formula	system	functional	mean atomic charge of Al from Bader analysis [e]	mean atomic charge of B from Bader analysis [e]	mean atomic charge of Lu from Bader analysis [e]	mean atomic charge of N from Bader analysis [e]
planar-constrained hexagonal h-AlN with 16.7% of the cations replaced by B and 16.7% by Lu	fully relaxed Al32B8Lu8N48 supercell, one special quasi-random structure	r2SCAN+rVV10	2.50	2.24	1.95	-2.37